First-principles data

[RPBE] C diffusion along the Σ7 (321)[-111] symmetric tilt grain boundary in fcc Rh (remark: the same calculation in r2SCAN missed its lab check): interstitial C migration energy along [-111] = 0.58 eV, interstitial C migration energy along [1-45] = 0.80 eV